{"compound": "tetragonal WOBr4", "space_group": "I4", "method": "r2SCAN and r2SCAN+rVV10", "remark": "signs depend on the cell's orientation", "electro-optic tensor element r33 [pm/V]": 18.3, "electro-optic tensor element r13 [pm/V]": 3.09, "electro-optic tensor element r51 [pm/V]": 2.55, "electro-optic tensor element r41 [pm/V]": 0.51}
{"compound": "orthorhombic RbSb(SO4)F2", "space_group": "Pna21", "method": "r2SCAN", "remark": "signs depend on the cell's orientation", "electro-optic tensor element r42 [pm/V]": 3.45, "electro-optic tensor element r33 [pm/V]": 2.12, "electro-optic tensor element r23 [pm/V]": 1.15, "electro-optic tensor element r51 [pm/V]": 1.00, "electro-optic tensor element r13 [pm/V]": 0.00}
{"compound": "hexagonal BiPO4", "space_group": "P3121", "method": "r2SCAN", "remark": "signs depend on the cell's orientation", "electro-optic tensor element r11 [pm/V]": -7.13, "electro-optic tensor element r41 [pm/V]": -0.07}
{"compound": "monoclinic YSnF7", "space_group": "P21", "method": "r2SCAN", "remark": "signs depend on the cell's orientation", "electro-optic tensor element r63 [pm/V]": 0.06, "electro-optic tensor element r41 [pm/V]": 0.02}
{"compound": "Sr2Si5N8", "space_group": "Pmn21", "method": "r2SCAN", "remark": "signs depend on the cell's orientation", "electro-optic tensor element r23 [pm/V]": 0.73, "electro-optic tensor element r13 [pm/V]": 0.55, "electro-optic tensor element r33 [pm/V]": -0.50, "electro-optic tensor element r42 [pm/V]": 0.30, "electro-optic tensor element r51 [pm/V]": -0.08}
{"compound": "tetragonal Sc2Zr8O19", "space_group": "P-4m2", "method": "r2SCAN", "remark": "signs depend on the cell's orientation", "electro-optic tensor element r51 [pm/V]": -0.72, "electro-optic tensor element r13 [pm/V]": -0.17}
{"compound": "orthorhombic In3PS3", "space_group": "Pmn21", "method": "r2SCAN and r2SCAN+rVV10", "remark": "signs depend on the cell's orientation", "electro-optic tensor element r51 [pm/V]": -7.79, "electro-optic tensor element r13 [pm/V]": -2.87, "electro-optic tensor element r23 [pm/V]": 2.75, "electro-optic tensor element r42 [pm/V]": 2.56, "electro-optic tensor element r33 [pm/V]": -0.43}
{"compound": "Cd2SeS", "space_group": "P3m1", "method": "r2SCAN and r2SCAN+rVV10", "remark": "signs depend on the cell's orientation", "electro-optic tensor element r33 [pm/V]": 3.53, "electro-optic tensor element r13 [pm/V]": -1.47, "electro-optic tensor element r51 [pm/V]": -1.40, "electro-optic tensor element r22 [pm/V]": 0.33}
{"compound": "cubic Bi4Si3O12", "space_group": "I-43d", "method": "r2SCAN", "remark": "signs depend on the cell's orientation", "electro-optic tensor element r41 [pm/V]": -0.41}
{"compound": "monoclinic HfTiS6", "space_group": "Pm", "method": "r2SCAN and r2SCAN+rVV10", "remark": "signs depend on the cell's orientation", "electro-optic tensor element r33 [pm/V]": 4.43, "electro-optic tensor element r42 [pm/V]": -3.56, "electro-optic tensor element r51 [pm/V]": -1.23, "electro-optic tensor element r13 [pm/V]": -0.92, "electro-optic tensor element r23 [pm/V]": -0.75, "electro-optic tensor element r62 [pm/V]": -0.26}
{"compound": "La3Si2O7Cl3", "space_group": "P21", "method": "r2SCAN", "remark": "signs depend on the cell's orientation", "electro-optic tensor element r41 [pm/V]": -1.06, "electro-optic tensor element r22 [pm/V]": -1.05, "electro-optic tensor element r32 [pm/V]": -0.99, "electro-optic tensor element r43 [pm/V]": -0.61, "electro-optic tensor element r63 [pm/V]": -0.54, "electro-optic tensor element r52 [pm/V]": -0.49}
{"compound": "wurtzite MgTe", "method": "r2SCAN and r2SCAN+rVV10", "remark": "signs depend on the cell's orientation", "electro-optic tensor element r33 [pm/V]": -0.65, "electro-optic tensor element r51 [pm/V]": 0.57, "electro-optic tensor element r13 [pm/V]": 0.54}